Simulation summary

r2SCAN+rVV10 run on a free-standing (001) film of 4 cation layers cut from θ (C2/m) Al2O3, indexed on a 11.8 × 2.9 × 5.6 Å cell, bare (remark: not checked against measurements; it may have no barrier to the lower form; only metastable) finished: average Bader charge per cation in cation layer 1 from the higher-E_vac surface = 2.49 e, average Bader charge per cation in cation layer 2 from the higher-E_vac surface = 2.50 e, average Bader charge per cation in cation layer 3 from the higher-E_vac surface = 2.50 e, average Bader charge per cation in cation layer 4 from the higher-E_vac surface = 2.49 e
r2SCAN+rVV10 run on free-standing Hf₀.₅Zr₀.₅O₂ slab (parent phase: tetragonal P42/nmc, orientation: (112), cation layers: 7), indexed on a 3.6 × 3.6 × 5.2 Å cell, Hf and Zr in alternate planes, bare (remark: not checked against measurements; it may have no barrier to the lower form; only metastable) finished: average Bader charge per cation in cation layer 1 from the higher-E_vac surface = 2.59 e, average Bader charge per cation in cation layer 2 from the higher-E_vac surface = 2.64 e, average Bader charge per cation in cation layer 3 from the higher-E_vac surface = 2.67 e, average Bader charge per cation in cation layer 4 from the higher-E_vac surface = 2.67 e, average Bader charge per cation in cation layer 5 from the higher-E_vac surface = 2.67 e, average Bader charge per cation in cation layer 6 from the higher-E_vac surface = 2.64 e
r2SCAN+rVV10 run on freestanding (111) film of orthorhombic TiO₂ (brookite, space group Pbca) with a thickness of 4 cation layers, indexed on a 9.2 × 5.4 × 5.1 Å cell, with 4 HF taken up on each face per 74 Å² cell (remark: not checked against measurements) finished: average net cation charge from Bader analysis in cation layer 1 from the surface, mean of both surfaces = 2.36 e, average net cation charge from Bader analysis in cation layer 2 from the surface, mean of both surfaces = 2.35 e